[r2SCAN+rVV10] zinc-blende-type AlN alloyed with In and La at cation fractions of 12.5% and 12.5%, respectively, unstressed, disorder represented by a single Al36In6La6N48 quasirandom cell (remark: the same calculation in HSE06 missed its lab check): computed band gap (counting any defect levels) = 2.33 eV
[r2SCAN+rVV10//rev-vdW-DF2] SiH2I2* dissociation to SiH2I* + I* on the (112) face of Si-terminated tetragonal MoSi2 carrying 1.8 C6H6 per nm², surface cell area 1.65 nm² (remark: not checked against measurements; an adsorbed state may be short-lived): reaction energy (each species adsorbed separately) = -1.17 eV
[PBEsol on r2SCAN geometries] Ni2Al3 [P-3m1], Ge migration by the vacancy mechanism, starting from Ge on Ni's site and a vacancy of Ni, whose lowest pair has Ge moved to Al's site (remark: not checked against measurements; the host rearranges differently round the pair and the lone vacancy): solute-vacancy binding energy (positive if they attract) = 0.21 eV
[r2SCAN+rVV10] β-Si3N4(0001) with 6.0 Si-H and 6.0 NH per 100 Å², etch step (*N)2(*NH)SiH + HCl(g) → (*N)2SiHCl···*NH2 (HCl adding across the Si-N back bond (to *NH)), 1.50 nm² surface cell (remark: not checked against measurements): adsorption energy before reaction (negative if bound) = -0.31 eV
[r2SCAN] amorphous In-Ga-Zn oxide (In:Ga:Zn = 10:1:1), Zn atom (bonded to 5 O; to 4 O without the defect; 2.48 Å from the defect) at interstitial H (charge +1; as a hydroxyl; nearest metals Zn at 2.5 Å, In at 2.8 Å, In at 2.9 Å, In at 3.0 Å and In at 3.0 Å) (remark: not checked against measurements; a learned potential made the glass; the structure isn't a minimum in HSE06; includes a lasting rearrangement of the glass; without the cell's charged background, about 0.2 eV higher per unit of positive charge; with the core hole its sign may differ): initial-state Zn 1s binding-energy shift (relative to its element's mean in the defect-free film) = -0.27 eV, initial-state Zn 1s binding-energy shift (relative to the same atom without the defect) = -0.30 eV
[r2SCAN on r2SCAN+rVV10 geometries] bare W(110), adsorbed product of the step CoCp2 → Co(C5H5)* + C5H5*, coverage 0.88 per nm² (remark: the product may have lower forms): work function with the adsorbate = 4.04 eV
[r2SCAN] B4 Zn0.67Mg0.33O with 8.33% S occupancy of the anion site, fully relaxed, single Zn32Mg16O44S4 SQS, single domain (remark: not checked against measurements): elastic constant C11 = 195 GPa, elastic constant C12 = 109 GPa, elastic constant C13 = 97 GPa, elastic constant C33 = 192 GPa, elastic constant C44 = 42 GPa
[PBEsol on r2SCAN geometries] ZnGaInO4, O PKA, layered, Ga/Zn ordering, b < a < c, PKA with 2 Ga and 2 Zn nearest neighbours, 182 atoms at 0 K, fired in the [1 -0.3 -0.75] direction, 42° from the closest bond, track passing 0.3 Å from the O atom 2.6 Å ahead, one simulation of a 24.8 eV kick (remark: not checked against measurements; may be off, as a trajectory didn't conserve energy well; may depend on the k-points and the cell's size): potential energy over the perfect crystal's (at the trajectory's highest frame) = 14.64 eV
[r2SCAN+rVV10] ordered AlSb0.75As0.25 [P-43m], F interstitial (F_i), ordered alloy: distance from the F atom to its nearest neighbour, Al (charge +1) = 1.74 Å
[RPBE on rescaled r2SCAN geometries] MoP [P-6m2], B bound to the P vacancy (remark: not checked against measurements): log10 of the vacancies per host atom needed to trap half of the B (100 °C) = -55.9, log10 of the vacancies per host atom needed to trap half of the B (400 °C) = -31.2, log10 of the vacancies per host atom needed to trap half of the B (800 °C) = -19.7
[HSE06] wurtzite ZnO [P6_3mc], vanadium substitutional on Zn, net spin moment: 0 μB for charge +3, 1 μB for charge +2 (remark: such values missed their lab check): emission width at 0 K (electron capture at charge +3) = 0.55 eV
[r2SCAN] alpha-GaN, pair made of the N vacancy and a B substitutional on Ga (VN–BGa), charge +3, Cs symmetry, local vibrational mode: the 5th highest of 9, mostly of atoms other than the defect's B, in a phonon gap (remark: its lab check passed, but had no case like this): isotope shift of the harmonic wavenumber (¹⁵N in place of ¹⁴N at an N 1.53 Å from the defect's B) = -8.6 cm-1
[r2SCAN] amorphous In-Zn-O with In:Zn = 5:1, O atom (bonded to 4 In; 2.77 Å from the defect) at interstitial H (charge -1; as H on metal; nearest metals In at 1.8 Å, In at 1.9 Å, In at 3.0 Å, In at 3.5 Å and Zn at 3.6 Å) (remark: such values missed their lab check; a learned potential made the glass; usually not the lowest form at this charge): quadrupole coupling C_Q of ¹⁷O = 1.53 MHz, field-gradient asymmetry η = 0.65
[r2SCAN] InP [F-43m], Ge on In's site at the In core of the 30° Shockley partial, Burgers vector 1/6⟨112⟩, line along ⟨110⟩, glide plane (111), core structure: glide set, with its core atoms paired along the line, one defect per 16.7 Å of line (remark: this method missed its lab check in Si; includes the potential of a charged line, which depends on the cell): binding energy to the dislocation (positive if they attract, charge +1) = 0.93 eV
[optB86b-vdW on r2SCAN geometries] Ta2C [P-3m1], K migration by the vacancy mechanism, on Ta's site, paired with a vacancy of Ta (remark: the same calculation in r2SCAN missed its lab check): activation energy of diffusion at a fixed vacancy concentration = 1.95 eV
[r2SCAN+rVV10] bare Ru(0001) surface, band of the umbrella of CH3 bonded to three Ru (one mode per cell) at the reacting site after the step GaMe3 → GaMe2* + Me*, cell area 1.0 nm² (remark: not checked against measurements; the product may have lower forms): infrared intensity (per cell, field normal to the surface) = 12 km/mol